Calculated properties

With r2SCAN+U, we obtain for NiAlW2O8 (P1) a B<sub>0</sub> of 205 GPa.
Calculations on La<sub>3</sub>Sc<sub>5</sub>O<sub>12</sub> (Ia-3d) with DFT-r2SCAN yield a B<sub>0</sub> of 135 GPa.
Calculations on Si2BP (P2221) with DFT-r2SCAN yield a B<sub>0</sub> of 120 GPa.
With r2SCAN+rVV10, we obtain for Mg<sub>2</sub>GaSn (Amm2) a B<sub>0</sub> of 51 GPa.